Compound	Space group	Theory	Result
Ba<sub>5</sub>CrN<sub>5</sub>	C2/m	r²SCAN+rVV10	average Bader charge of Ba 1.27 e; average Bader charge of Cr 1.73 e; average Bader charge of N -1.55 e
Al<sub>3</sub>Mg<sub>2</sub>Pd	P6<sub>3</sub>/mmc	DFT (r2SCAN)	average Bader charge of Mg 1.58 e; average Bader charge of Pd -3.47 e; average Bader charge of Al 0.10 e